Calculated properties

According to r²SCAN, a Zn atom (bonded to 4 O; 3.06 Å from the defect) at interstitial H (charge -1; as a hydroxyl; nearest metals Zn at 2.5 Å, Ga at 2.5 Å, Zn at 2.5 Å, Ga at 2.6 Å and Ga at 3.0 Å) in a-Ga-Zn-O (cation ratio Ga:Zn = 1:1) (remark: such values missed their lab check; a learned potential made the glass; metals trap two of the electrons; includes a lasting rearrangement of the glass) has a quadrupole coupling C_Q of ⁶⁷Zn of -4.6 MHz and a field-gradient asymmetry η of 0.73.
According to r²SCAN, a Zn atom (neighbours O at 1.94, 1.98 and 2.08 Å; H at 1.61 Å; nearest metal Ga at 2.87 Å; 1.61 Å from the defect) at an O vacancy with one H 2.7 Å away (charge -1; as H on metal; the missing O was bonded to 2 In and 1 Ga; the metals nearest to the vacant site are In at 1.5 Å, Ga at 1.7 Å, In at 2.9 Å, Zn at 3.2 Å and In at 3.3 Å) in amorphous indium gallium zinc oxide with an atomic ratio of In:Ga:Zn = 3:1:1 (remark: such values missed their lab check; a learned potential made the glass; metals trap two of the electrons, and in HSE06 such forms are almost never as stable as charge +1; includes a lasting rearrangement of the glass; the sign means little, as η is near 1) has a quadrupole coupling C_Q of ⁶⁷Zn of -16.8 MHz and a field-gradient asymmetry η of 0.89.
According to r²SCAN, a Zn atom (bonded to 4 O and 1 H; to 5 O without the defect; 1.89 Å from the defect) at an O vacancy holding one H (charge +1; as H on metal; the missing O was bonded to 1 Ga and 3 Zn; nearest metals Ga at 1.8 Å, Zn at 2.1 Å, Zn at 2.4 Å, Zn at 2.5 Å and In at 3.2 Å) in amorphous indium gallium zinc oxide with an atomic ratio of In:Ga:Zn = 3:2:1 (remark: such values missed their lab check; a learned potential made the glass) has a quadrupole coupling C_Q of ⁶⁷Zn of 25.6 MHz and a field-gradient asymmetry η of 0.33.
According to r²SCAN, a Zn atom (bonded to 4 O; 2.99 Å from the defect) at an O vacancy holding two H (charge 0; as two H on metals; the missing O was bonded to 1 In and 3 Zn; nearest metals Zn at 1.8 Å, In at 1.8 Å, Zn at 2.2 Å, Zn at 2.7 Å and In at 3.2 Å) in a-In-Zn-O (cation ratio In:Zn = 1:2) (remark: such values missed their lab check; a learned potential made the glass) has a quadrupole coupling C_Q of ⁶⁷Zn of -12.8 MHz and a field-gradient asymmetry η of 0.78.